DFT results

Within HSE06-D3(BJ)//r2SCAN+rVV10, the reaction Mo(cht)(CO)2* + H2 → Mo(cht)(CO)(H2)* + CO on Si(100)-(2×1), with one H on each dimer atom, carrying the product of Mo(cht)(CO)3 → Mo(cht)(CO)2* + CO (1.18 nm² surface unit cell) (remark: not checked against measurements; the saddle may be that of another motion) is found to have an activation barrier relative to the adsorbed state of 1.87 eV and a transition-state energy relative to the separated reactants of 1.80 eV.
Within transition-state theory on r2SCAN+rVV10, the reaction O-H* + GaCl3 → O-GaCl2* + HCl at a full inhibitor layer of (dimethylamino)trimethylsilane (bound by SiMe3(NMe2) + H* → SiC3H9* + C2H7N; 2.8 per nm²), less one molecule per cell, on a-SiO2 with a surface OH coverage of 4.1 per nm² (surface cell area 1.45 nm², p = 10 Pa) (remark: not checked against measurements; one patch of a glass that a learned potential made; the slab has a lower form; with estimated vibrations) is found to have an activation energy of the reaction from the adsorbed state, from the local Arrhenius slope at 250 °C of 0.80 eV, a log10(A / s⁻¹) for the reaction from the adsorbed state at 250 °C of 13.1, a log10 k_fwd (k_fwd in s⁻¹, adsorbed reactant) at 250 °C of 5.4, a decadic logarithm of the reverse reaction rate constant, k in s⁻¹, at 250 °C of 9.6, an Arrhenius activation energy for desorption of the gaseous product at 250 °C of 0.38 eV and a log10 of the prefactor of desorption of the gaseous product in s⁻¹ at 250 °C of 15.5.
The reaction HfCl4 → HfCl3* + Cl* at a full inhibitor layer of phenylphosphonic acid (bound by PhPO3H2 → PC6H6O3* + ½ H2; 4.7 per nm²), less one molecule per cell, on clean Cu(111) (surface cell area 1.48 nm², p = 10 Pa) was studied in transition-state theory on optB88-vdW//r2SCAN+rVV10 (remark: not checked against measurements; from a constrained structure, not a true saddle; the inhibitors move aside, over an unknown barrier; the rate leaves out the wait in a deeper state, so may be far too fast; the top may be a constrained point on the way into the layer; with estimated vibrations), where its common logarithm of the net per-site reaction rate in s⁻¹ at 150 °C, competition from other reactions ignored equals 2.0, its common logarithm of the net per-site reaction rate in s⁻¹ at 250 °C, competition from other reactions ignored equals 1.5 and its common logarithm of the net per-site reaction rate in s⁻¹ at 350 °C, competition from other reactions ignored equals 1.2.
The reaction MoH(C5H5)2* + H2 → MoH2(C5H5)2* + H* (with that H on an atom that held the fragment, and then MoC10H12 leaves to the gas) on amorphous Ta2O5 at 4.7 OH·nm⁻² bearing the O-MoH(C5H5)2* species left when Cp2MoH2 reacts with O-H* and gives off H2 (surface cell area 1.27 nm², p = 10 Pa) was studied in transition-state theory on r2SCAN+rVV10 (remark: not checked against measurements; a lower path may exist; an upper limit; one patch of a glass that a learned potential made; the precursor's own reaction is doubtful; the slab has a lower form), where its common logarithm of the net per-site reaction rate in s⁻¹ at 150 °C, competition from other reactions ignored equals -10.2, its common logarithm of the net per-site reaction rate in s⁻¹ at 250 °C, competition from other reactions ignored equals -7.5, its common logarithm of the net per-site reaction rate in s⁻¹ at 350 °C, competition from other reactions ignored equals -5.7 and its common logarithm of the net per-site reaction rate in s⁻¹ at 450 °C, competition from other reactions ignored equals -4.4.
The reaction Ru(EtCp)2 → C14H17Ru* + H* (by C-H scission; Ru(EtCp)2 = bis(ethylcyclopentadienyl)ruthenium) at a full inhibitor layer of aniline (bound by aniline → C6H6N* + ½ H2; 2.7 per nm²), less one molecule per cell, on clean W(110) (surface cell area 1.48 nm², p = 10 Pa) was studied in transition-state theory on rev-vdW-DF2//r2SCAN+rVV10 (remark: not checked against measurements; a higher saddle may lie on the way; a spectator ligand has slipped on or left its metal; an unconfirmed saddle; assumes that the H is carried off; with estimated vibrations), where its common logarithm of the net per-site reaction rate in s⁻¹ at 150 °C, competition from other reactions ignored equals 3.5, its common logarithm of the net per-site reaction rate in s⁻¹ at 250 °C, competition from other reactions ignored equals 2.6 and its common logarithm of the net per-site reaction rate in s⁻¹ at 350 °C, competition from other reactions ignored equals 1.9.
The reaction O-H* + MoO2(acac)2 → O-MoO2(acac)* + Hacac (MoO2(acac)2 = bis(acetylacetonato)dioxomolybdenum) at a full inhibitor layer of bis(dimethylamino)dimethylsilane (bound by SiMe2(NMe2)2 + H* → SiC4H12N* + C2H7N; 1.8 per nm²) on a-Al2O3 with a surface OH coverage of 7.2 per nm² (1.11 nm² surface unit cell) was studied in rev-vdW-DF2//r2SCAN+rVV10 (remark: not checked against measurements; a higher saddle may lie on the way; an unconfirmed saddle; one patch of a glass that a learned potential made; the slab has a lower form), where its transition-state energy relative to the separated reactants equals 0.27 eV.
Within optB88-vdW//r2SCAN+rVV10, H2O adsorbed on a full inhibitor layer of butanoic acid (bound by nPrCOOH + NH2* → C4H7O2* + NH3; 4.3 per nm²) on a-Si3N4 with 4.3 NH2/nm² and 4.3 NH/nm² (1.16 nm² surface unit cell) (remark: r2SCAN+rVV10 missed its lab check on layers' densities and losses; one patch of a glass that a learned potential made; the slab has a lower form) is found to have an energy of molecular adsorption, with negative values meaning bound of -0.63 eV.
Within transition-state theory on r2SCAN+rVV10, the reaction Ru(tmm)(CO)3 → Ru(tmm)(CO)2* + CO* (Ru(tmm)(CO)3 = tricarbonyl(trimethylenemethane)ruthenium) at a full inhibitor layer of bis(dimethylamino)dimethylsilane (bound by SiMe2(NMe2)2 → SiC6H17N2* + ½ H2; 2.0 per nm²) on clean Mo(110) (surface cell area 1.54 nm², p = 10 Pa) (remark: not checked against measurements; from a constrained structure, not a true saddle; the inhibitors move aside, over an unknown barrier; the rate leaves out the wait in a deeper state, so may be far too fast; the top may be a constrained point on the way into the layer; with estimated vibrations) is found to have a log10 k_fwd (k_fwd in s⁻¹, adsorbed reactant) at 250 °C of 10.2.
Bis(ethylcyclopentadienyl)ruthenium adsorbed on a full inhibitor layer of CF3C2H4SH (bound by CF3C2H4SH → C3H4SF3* + ½ H2; 5.6 per nm²) on bare TiN(100) (1.78 nm² cell) was studied in rev-vdW-DF2//r2SCAN+rVV10 (remark: not checked against measurements), where its energy of molecular adsorption, with negative values meaning bound equals -0.63 eV.
Within r2SCAN+rVV10, the reaction MoCl5 → MoCl4* + Cl* on distorted bare cubic TaN(100) surface (1.54 nm² surface unit cell) (remark: this method missed its lab check on barriers; a structure isn't fully relaxed; from a constrained structure, not a true saddle; the ideal slab's distortion is peculiar to this cell) is found to have a transition-state energy relative to the separated reactants of -7.39 eV.
The reaction [C6H6N]* + Si(OH)(OtBu)3 → OH* + [C6H6N]Si(OtBu)3* (Si(OH)(OtBu)3 = tris(tert-butoxy)(hydroxy)silane) at a full inhibitor layer of aniline (bound by aniline → C6H6N* + ½ H2; 1.9 per nm²) on clean Ru(0001) (1.57 nm² surface unit cell) was studied in r2SCAN+rVV10 (remark: an unconfirmed saddle), where its q_Bader of the reacting Ru atom at the transition state equals 0.22 e, its q_Bader of the reacting N atom at the transition state equals -1.44 e, its q_Bader of the reacting Si atom at the transition state equals 3.29 e and its q_Bader of the reacting O atom at the transition state equals -1.18 e.
H2 adsorbed on hydroxylated monoclinic ZrO2(-111), with 4.5 bridging OH per nm², carrying the product of O-H* + Mo(MeCp)(CO)2(NO) → O-Mo(CO)2(NO)* + MeCpH (surface cell area 1.33 nm², p = 10 Pa) was studied in transition-state theory on optB88-vdW//r2SCAN+rVV10 (remark: not checked against measurements; the reference surface relaxed to a lower form), where its common logarithm of the fraction of sites occupied by the intact molecule at equilibrium at 250 °C, disregarding reactions equals -6.8.